Calculated properties

[DFT-r2SCAN] Bi3Cu2Sb3O14 (R-3m): d ln M/d ln V = 0.01, bulk modulus = 171 GPa
[DFT-r2SCAN] TaVGa (Imma): d ln M/d ln V = 8.52, bulk modulus = 177 GPa
[r2SCAN+rVV10] TaVTe4 (P2/m): d ln M/d ln V = 0.36, bulk modulus = 27.3 GPa
[DFT-r2SCAN] ZnMn5S8 (F-43m): d ln M/d ln V = 0.53, bulk modulus = 75.6 GPa